Task: estimate the DFT (PBEsol) result for orthorhombic Cd2ZnSeTe2 (space group Cmc21, orthorhombic).
Answer: hole mass (harmonic mean over directions) 0.175 m_e, shear modulus (Hill average) 16.99 GPa, Young's modulus (Hill average) 45.54 GPa, Poisson's ratio (Hill average) 0.340 and longitudinal speed of sound in a polycrystal 3.477 km/s

Task: estimate the DFT (PBEsol) result for a neutral barium monovacancy in tetragonal barium gold aluminum germanide (BaAuAl2Ge) (space group I4mm, tetragonal) (supercell of 25 atoms).
Answer: density of states within about 0.4 eV of the Fermi level 0.373 states/eV per atom

Q: What does TM give for hexagonal zirconium palladium selenide (Zr6PdSe2) (space group P-62m, hexagonal)?
A: The theoretical band gap is 0.00 eV.

Task: estimate the vdW-DF2 result for tetragonal titanium rhodium nickel boride (Ti2Rh4Ni2B) (space group I4/mmm, tetragonal) (remark: doubtful: it includes the strain energy of another functional's geometry).
Answer: formation energy -0.51 eV/atom